Simulation summary

With r2SCAN+rVV10, we obtain for the reaction MoO2Cl2 → MoO2Cl* + Cl* at a full inhibitor layer of (dimethylamino)trimethylsilane (bound by SiMe3(NMe2) → SiC5H14N* + ½ H2; 2.2 per nm²) on clean (10-10) surface of ruthenium (0.92 nm² cell) (remark: r2SCAN+rVV10's magnetism here may be an artefact) a r‡(Mo–Cl) for the reacting atoms of 3.14 Å, a r‡(Mo–Ru) for the reacting atoms of 3.07 Å and a r‡(Cl–Ru) for the reacting atoms of 2.42 Å. Calculations on the reaction MoO2Cl2 → MoO2Cl* + Cl* at a full inhibitor layer of acetic acid (bound by AcOH → C2H3O2* + ½ H2; 7.2 per nm²), less one molecule per cell, on bare Pt(111) (1.67 nm² cell) with r2SCAN+rVV10 (remark: an inhibitor lifts off the surface, over an unknown barrier; includes a rearrangement of the surface; the inhibitors move aside, over an unknown barrier) yield a r‡(Mo–Cl) for the reacting atoms of 3.34 Å and a r‡(Cl–Pt) for the reacting atoms of 2.41 Å. Calculations on the reaction MoO2Cl2 → MoO2Cl* + Cl* at a full inhibitor layer of hexanethiol (bound by HexSH → C6H13S* + ½ H2; 5.9 per nm²), less one molecule per cell, on clean (110) surface of molybdenum (1.54 nm² cell) with r2SCAN+rVV10 (remark: the inhibitors move aside, over an unknown barrier; the reference layer relaxed to a lower form) yield a smaller reactive Mo-Cl separation at the transition state of 2.58 Å, a TS Mo···Cl distance, longer reacting contact of 3.21 Å and a d(Mo–Mo) of the reacting atoms at the TS of 2.80 Å. With r2SCAN+rVV10, we obtain for the reaction MoCl5 → MoCl4* + Cl* at a full inhibitor layer of iodoethane (bound by EtI → C2H5* + I*; 1.7 per nm²), less one molecule per cell, on bare TiN(100) (1.78 nm² cell) (remark: an unconfirmed saddle; its electronic state is in doubt; the inhibitors move aside, over an unknown barrier) a r‡(Mo–Cl) for the reacting atoms of 3.35 Å and a r‡(Cl–Ti) for the reacting atoms of 2.47 Å. Calculations on the reaction MoO2Cl2 → MoO2Cl* + Cl* at a full inhibitor layer of aniline (bound by aniline → aniline*; 1.3 per nm²) on clean (111) surface of iridium (1.59 nm² cell) with r2SCAN+rVV10 yield a r‡(Mo–Cl) for the reacting atoms of 3.93 Å, a r‡(Mo–Ir) for the reacting atoms of 2.36 Å and a r‡(Cl–Ir) for the reacting atoms of 2.43 Å.